DFT results

Ga2Ni2YC in P4/mmm, No. 123; r2SCAN; formation energy from the elements: -0.35 eV atom⁻¹